Sc-substituted wurtzite GaN (25% cation-site substitution) ((0001) growth plane, 0% biaxial strain, disorder represented by a single quasi-random Ga36Sc12N48 supercell) was studied in r2SCAN+rVV10 (remark: not checked against measurements), where its electromechanical coupling coefficient k_t² equals 7.2 %.
Within PBEsol, wurtzite AlN with Mg on 25% of the cation sites and Si on 25% of the cation sites (stress-free, one quasi-random Al24Mg12Si12N48 cell) (remark: the same calculation in r2SCAN+rVV10 missed its lab check) is found to have an electromechanical coupling coefficient k_t² of 7.8 %.